Calculated properties

Arsenic on the copper site in chalcopyrite copper aluminium disulphide in I-42d (1-in-10 replacement) was studied in MACE-MPA-0+D3(BJ) (machine-learned potential), where its substitution energy equals 2.78 eV.

Within HSE12s, GaNi5Se8 in I-4m2 is found to have a density of states within about 0.4 eV of the Fermi level of 0.370 states/eV per atom.

Nickel on the gold site (site 1 of 2) in CuAg12Au3 in P4/mmm (1-in-6 replacement) was studied in PBEsol, where its density of states within about 0.4 eV of the Fermi level equals 0.335 states/eV per atom.

Within GW (G₀W₀@r2SCAN), a sheet of CoFCl in P2_1/m (2-layer) is found to have a calculated band gap of 4.73 eV.

A neutral K vacancy (site 1 of 3) in K3BiO4 in P-1 (32-atom cell) was studied in r2SCAN+D3(BJ), where its net spin moment of the cell equals 1 μB and its largest spin moment on one atom equals 0.567 μB.

Phosphorus on the arsenic site in Sc4SiAsS2 in P2/m (1-in-4 replacement) was studied in HISS, where its density of states within about 0.4 eV of the Fermi level equals 0.205 states/eV per atom.

SnAg2SrS4 in I222 was studied in PBEsol, where its bulk modulus equals 44 GPa.

Within HSE12s, AuRbS2(100) in P4/mbm (slab thickness = 15.3 Å) is found to have an ionization energy of 6.16 eV.

Within AM05, a neutral Te interstitial in Sr4CaTe5 in I4/mmm (30-atom cell, from the pure elements) (remark: doubtful: it includes the strain energy of another functional's geometry) is found to have a defect formation energy of 1.65 eV.

Within HSE06, MnCrSb2O8 in Cmmm (remark: not the ground state) is found to have a net moment of 0.58 μB/atom.

Within PBEsol, Mg2HgZn2Se5 in I-4m2 (remark: without LO-TO splitting) is found to have a top optical phonon of 328 cm-1.

VTiO4 in Imm2 was studied in PBEsol+SOC, where its largest spin moment on one atom equals 0.912 μB and its largest orbital moment on one atom, in size equals 0.032 μB.

Within HSEsol, Ni3Pd2GeSi3 in Amm2 is found to have a density of states within about 0.2 eV of the Fermi level of 0.249 states/eV per atom.

Within PET-OMAD-S (machine-learned potential), silver aluminium diselenide in Pna2_1 is found to have an energy of formation of -0.57 eV/atom.

A (100) film of Au5Cu (about 10 Å thick, with Li for the outermost Au) was studied in WC (remark: doubtful), where its density of states within about 0.2 eV of the Fermi level equals 0.282 states/eV per atom.

The (111) surface of Y6In2C in Fm-3m (5.6 Å film) was studied in r2SCAN+D3(BJ)-ATM+SOC (remark: doubtful: it includes the strain energy of another functional's geometry), where its surface energy equals 1.17 J/m2.